SiGeC4N8 (space group P-43m) by G0W0+BSE (remark: doubtful: the step to a band edge, which was taken from another method's bands, may not hold here) -> spectral position of the lowest-energy bright exciton 5.114 eV
In₆ZnBa (space group P4/mmm) by AM05 -> electronic DOS in a window of about ±0.4 eV centered on the Fermi energy 0.310 states/eV per atom
RaLi₂SiS₄ (space group I-42m), neutral Ra vacancy defect, 32 atoms per supercell by r²SCAN -> computed largest energy gap near the Fermi level 3.350 eV, computed energy separation between the highest filled and lowest empty states 0.000 eV
Rh5Cu (space group P4/mmm), (101) surface, 5.2 Å film by HSE06 -> electronic DOS in a window of about ±0.2 eV centered on the Fermi energy 0.889 states/eV per atom
K2NaCrF6 (space group Fm-3m) by LDA -> largest local magnetic moment (spin contribution) 2.683 Bohr magnetons
SiGe (space group P-6m2), As substituting for Ge (site 1 of 3), 1 in 24 by HSE06 (remark: doubtful: it includes the strain energy of another functional's geometry) -> ΔE_sub 0.6 eV
YMg₅Ca₂ (space group I4/mmm), (100) surface plane, 8.0 Å thick film by HSE06 (remark: doubtful) -> electronic DOS in a window of about ±0.2 eV centered on the Fermi energy 0.576 states/eV per atom
GaIr₂Ti (space group I4/mmm), (100) surface plane, 4.1 Å thick film by PET-MAD-S 1.6 (machine-learned potential) -> E_surf 2.4 J/m2